First-principles data

| Formula | System | Functional | Remark | Theoretical intrinsic coercivity from the steepest slope of the polarization-reversal path, forward [MV/cm] | Intrinsic coercive field from max. dE/dP along the path, backward switching [MV/cm] |
|---|---|---|---|---|---|
| polar o-HfO2 with 12.5% of the cations replaced by Te | stress-free, one quasi-random Hf28Te4O64 cell, uniform polarization reversal through the tetragonal structure | DFT-LDA | the same calculation in r2SCAN+rVV10 missed its lab check; the tetragonal structure is distorted; real films switch at far lower fields | 35.8 | 25.2 |